Calculated properties

Formula & Case & Functional & Remark & ΔE for filling V_O with ½Cl$_{2}$ (q = 0 → +1, E$_{F}$ = E$_{CBM}$, negative if favorable) [eV] & ΔE for filling V_O with ½Cl$_{2}$ (q = +2 → +1, E$_{F}$ = E$_{CBM}$, negative if favorable) [eV] \\
\hline
single Cl-for-O substitution in amorphous-phase InGaZnO$_{4}$ & mean over sites & DD-PBE0 & a learned potential made the glass; not checked against measurements & -1.40 & -2.28 \\